## H-containing amorphous SiOCN (11 at.% H, simulated as Si40O40N18C10H14), reaction Si-N + HBr → Si-Br + H-N of one molecule with one Si-N bond, at one 1.74 Å bond picked as typical, with the attacked Si bonded to 3 O and 1 N, and the leaving N to 1 H and 2 Si at angles of 107° and 139° to the bond
r2SCAN+rVV10 results
remark: this method missed its lab check on reaction energies; the glass is a bond-switching model; the attacked bond doesn't fully break
Gibbs free energy of reaction at 25 °C with each gas at 1 bar: 1.64 eV
Gibbs free energy of reaction at 400 °C with each gas at 1 bar: 2.24 eV
Gibbs free energy of reaction at 900 °C with each gas at 1 bar: 3.01 eV

## a-InGaZnO4, reaction In-O + HCl → In-Cl + H-O of one molecule with one In-O bond, at one 2.12 Å bond picked for a low transition state, with the attacked In bonded to 6 O, and the leaving O to 1 Zn and 2 In at angles of 116° and 138° to the bond
r2SCAN+rVV10 results
remark: this method missed its lab check on reaction energies; a learned potential made the glass; other bonds change too; the search is unsure in glasses with a metal; the molecule falls apart with no barrier
Gibbs free energy of reaction at 25 °C with each gas at 1 bar: 0.19 eV
Gibbs free energy of reaction at 400 °C with each gas at 1 bar: 0.79 eV
Gibbs free energy of reaction at 900 °C with each gas at 1 bar: 1.56 eV